a-InGaZnO4, O atom (bonded to 2 In and 2 Zn at 1.96 to 2.49 Å), defect-free, quenched sample 3
functional: r2SCAN with semicore states
remark: such values missed their lab check; a learned potential made the glass
oxygen-17 quadrupolar coupling C_Q: 3.88 MHz